First-principles data

Formula & System & Functional & Remark & Average clamped static dielectric constant & Static ε^S33 in the film frame, long axis along the normal and twofold axis in the plane & Mean high-frequency relative permittivity & Minimum principal value of the static relative permittivity tensor at fixed strain & Intermediate principal value of the clamped static dielectric tensor & ε_max^S (static, largest principal value) \\
\hline
monoclinic (P21/c) HfO2 with Mg on 6.25% of the cation sites and compensating vacancies on 3.12% of the O sites & clamped to the polar phase's (001) plane at -2% biaxial strain, in its own lowest orientation, one quasi-random Hf30Mg2O62 cell & GGA-PBEsol & not checked against measurements & 16.7 & 14.9 & 4.84 & 14.7 & 17.5 & 17.8 \\